Compound & Space group & Case & Theory & Calculated electronic band gap [eV] \\
\hline
(100)-oriented Al$_{5}$PSb$_{4}$ surface & I-4, No. 82 & 14.2 Å thin film & DFT-HSE06 & 0.6 \\
CaLa$_{2}$Pt$_{2}$PdSn$_{3}$ & Amm2, No. 38 & - & r2SCAN+SOC & 0.0 \\
(11-20)-oriented BaPt$_{2}$In surface & R-3m, No. 166 & 6.9 Å thin film & DFT-PBEsol & 0.0 \\
MgHgZn$_{2}$Te$_{2}$Se$_{2}$ & C2, No. 5 & - & PBE0 & 2.4 \\